Simulation summary

Q: What does vdW-DF-cx give for CaPt2SiGe (I4mm)?
A: The calculated band gap is 0.00 eV.

Task: estimate the SevenNet-0 (machine-learned potential) result for ZnPtRhY (F4̄3m, cubic) (remark: doubtful: the cell is unstable against strain in DFT).
Answer: longitudinal sound velocity vl (polycrystalline) 3.496 km/s, transverse elastic wave velocity in the polycrystal 0.420 km/s and elastic Debye temperature θD 55.00 K

Q: What does PBEsol give for W5Nb3 (Pm)?
A: The lowest ω_opt(Γ) (< 0 if imaginary) is 94.01 cm^-1, the electron-phonon mass enhancement parameter λ is 0.577 and the mean free path of electrons at 300 K is 3.232 nm.

Q: What does PET-OMat-S (machine-learned potential) give for BaAu2SnS4 (I222)?
A: The average volume per atom is 27.7 A^3/atom.

Task: estimate the PBEsol result for ordered TiPtNiIn₀.₅Al₀.₅ (P4̄m2, tetragonal).
Answer: heat of formation -0.68 eV atom⁻¹

Task: estimate the r²SCAN result for V₄NbTi (F4̄3m, cubic) (lattice fixed to that of TiNbCr₄) (remark: without LO-TO splitting).
Answer: ω_max(Γ) 404 cm^-1

Q: What does optB88-vdW give for InAlSc (F4̄3m, cubic) (remark: without LO-TO splitting)?
A: The ω_max(Γ) is 284 cm^-1.

Task: estimate the HSE06 result for YCaSeS (R3m, rhombohedral).
Answer: heat of formation -2.15 eV atom⁻¹

Task: estimate the mBEEF result for Zr3As4 (I-43d).
Answer: heat of formation -1.01 eV atom⁻¹

Q: What does PET-OMAD-S+D3(BJ) (machine-learned potential) give for ordered Sn₀.₂Si₀.₈C (I4̄, tetragonal)?
A: The modulus of rigidity (Hill average) is 146.5 GPa, the aggregate Young's modulus Y (VRH) is 354.6 GPa, the c11 is 367.5 GPa, the c12 is 104.5 GPa, the c13 is 137.9 GPa and the c33 is 339.9 GPa.

Task: estimate the PBEsol result for AlCdNO (Pmc2₁, orthorhombic) (lattice fixed to that of ZnAlNO).
Answer: calculated band gap 1.21 eV

Q: What does r²SCAN give for ordered AgIn₀.₅Al₀.₅SSe (P1, triclinic)?
A: The lowest ω_opt(Γ) (< 0 if imaginary) is 29.08 cm^-1.

Q: What does HSE06 give for ordered Hf₀.₅Zr₁.₅Pt (P4mm, tetragonal)?
A: The calculated band gap is 0.00 eV.

Q: What does r²SCAN+SOC give for RuGe₂ (C2/m, monoclinic) (under 10 GPa pressure)?
A: The calculated band gap is 0.00 eV.

Q: What does LDA give for D022 zirconium trialuminide?
A: The density of states within about 0.2 eV of the Fermi energy is 0.351 states/eV per atom and the average Fermi velocity is 5.830 10⁵ m/s.

Task: estimate the r²SCAN result for AgCoTe₄ (P2/m, monoclinic) (under 1 GPa pressure).
Answer: lowest ω_opt(Γ) (< 0 if imaginary) 60.76 cm^-1